We ran DFT-LDA on SnSiC2 in Pmm2 and found that its density of electronic states g(E) within roughly 0.2 eV on either side of the Fermi level is 0.317 states/eV per atom and its Fermi-surface average of v_F is 5.981 10⁵ m/s. We ran r²SCAN+rVV10 on PbGeTe6 in P4/mmm and found that its average volume per atom is 31.3 Å^3/atom. When tetragonal MgHg8 in I4/mmm is calculated with GGA-PBEsol, the average volume per atom is 22.6 Å^3/atom. We ran r²SCAN on Be3CdS4 in P-43m and found that its E_f is -1.01 eV/atom. When La2Ni3MnSn4 in P-4m2 is calculated with MS-B86bl (remark: not the ground state), the density of electronic states g(E) within roughly 0.2 eV on either side of the Fermi level is 0.599 states/eV per atom, the spin polarisation in the vicinity of the Fermi level is -7.55 % and the maximum atom-resolved spin moment is 3.873 Bohr magnetons. When FeSi2C6P6 in P-31m is calculated with r²SCAN+rVV10, the G_H is 18.99 GPa, the E_Hill is 48.50 GPa, the VRH Poisson's ratio is 0.277, the longitudinal sound velocity v_l (polycrystalline) is 5.169 km/s, the v_t (polycrystal) is 2.871 km/s and the elastic Debye temperature θ_D is 364.8 K. When orthorhombic H5NCl2 in Imm2 (+1.8% shear strain between [010] and [001]) is calculated with r²SCAN+D3(BJ) (remark: doubtful), the hole effective mass m_h* harmonically averaged over directions is 1.713 mₑ. When tetragonal Sc4TiCd5 in P4/mmm is calculated with r²SCAN, the E_f is -0.27 eV/atom.